When rocksalt yttrium antimonide (Fm-3m) is calculated with PBE, the DOS within ~0.4 eV of EF is 0.159 states/eV per atom.

We ran r²SCAN+rVV10 on α-ThSi2-type strontium disilicide and found that its DOS within ~0.4 eV of EF is 0.285 states/eV per atom.

When Ir2PtCoSi4 (Pm) is calculated with r2SCAN, the DOS within ~0.4 eV of EF is 0.257 states/eV per atom.

We ran LDA on Bi substituting for Sn (next to 3 Ge and 1 Si) in Si2GeSn (P3m1) (25% Bi) (remark: doubtful) and found that its DOS within ~0.4 eV of EF is 0.246 states/eV per atom.

We ran WC on Cd substituting for Al in NiAl2 (P-3m1) (5.56% Cd) and found that its DOS within ~0.4 eV of EF is 0.437 states/eV per atom.

When Zr substituting for Hf (next to 4 C and 2 N) in TiHfCN (P4mm) (25% Zr) is calculated with LDA, the DOS within ~0.4 eV of EF is 0.269 states/eV per atom.

When a La dopant on a Sr site (La_{Sr}) (site 2 of 3) in Sr3ZrTiRuO9 (P3m1) (doped with 16.7% lanthanum) is calculated with PBE, the DOS within ~0.4 eV of EF is 0.214 states/eV per atom, the spin polarisation in the vicinity of the Fermi level is -67.81 %, the total spin moment ms of the cell is 2.988 Bohr magnetons and the largest local spin magnetic moment μ_spin is 1.120 Bohr magnetons.

We ran r2SCAN on a neutral Ti vacancy (V_{Ti}) (site 1 of 3) in ZrTiN2 (Amm2) (24-atom supercell) and found that its DOS within ~0.4 eV of EF is 0.314 states/eV per atom.

When Mn3W (Fm-3m) is calculated with PBEsol, the DOS within ~0.4 eV of EF is 1.219 states/eV per atom, the spin polarisation in the vicinity of the Fermi level is 61.84 % and the largest local spin magnetic moment μ_spin is 2.464 Bohr magnetons.

We ran r2SCAN on the (10-10) surface of 2H-gold (5.0 Å thick film) and found that its DOS within ~0.4 eV of EF is 0.257 states/eV per atom.

We ran PBEsol on CaFeOS (P63mc) (remark: not the ground state) and found that its DOS within ~0.4 eV of EF is 0.606 states/eV per atom, its spin polarisation in the vicinity of the Fermi level is -75.86 % and its largest local spin magnetic moment μ_spin is 2.895 Bohr magnetons.

We ran MS2 on a Co dopant on a Ni site (Co_{Ni}) in PdNiGe (P4/nmm) (doped with 25% cobalt) and found that its DOS within ~0.4 eV of EF is 0.243 states/eV per atom.

We ran LDA on HfTa2C3 (I4/mmm) and found that its DOS within ~0.4 eV of EF is 0.290 states/eV per atom.

When Ta2SSe3 (R3m) is calculated with PBE+D3(BJ) (remark: doubtful), the DOS within ~0.4 eV of EF is 0.620 states/eV per atom.

When a neutral Al vacancy (V_{Al}) (site 2 of 5) in TiNb2Al9 (C2/m) (36-atom supercell) is calculated with AM05, the DOS within ~0.4 eV of EF is 0.404 states/eV per atom.

When the (10-10) surface of tungsten mononitride (P63/mmc) (9.8 Å thick film) is calculated with PBEsol, the DOS within ~0.4 eV of EF is 0.466 states/eV per atom.